First-principles data

1. Dy2Mo2O7 [Fd-3m], u: 3.1, j: 0.32, bands: r2scan, kelvin: 600: r²SCAN+DMFT on the frontier bands at 600 K with U = 3.1 eV and J = 0.32 eV (remark: 4f moments left out) instantaneous local moment along one axis by DMFT on the frontier bands 1.97 μB
2. Ge2Mo2O7 [C2/m, No. 12]: r²SCAN+DMFT on the frontier bands at 600 K instantaneous local moment along one axis by DMFT on the frontier bands 2.99 μB
3. SrV2O5 [Pmmn, No. 59]: r²SCAN+DMFT on the frontier bands at 600 K instantaneous local moment along one axis by DMFT on the frontier bands 0.99 μB
4. SrRuO4 [I41/a], bands: r2scan, kelvin: 600: r²SCAN+DMFT on the frontier bands at 600 K instantaneous local moment along one axis by DMFT on the frontier bands 1.99 μB
5. calcite-type vanadium borate: r²SCAN+DMFT on the frontier bands at 600 K instantaneous local moment along one axis by DMFT on the frontier bands 2 μB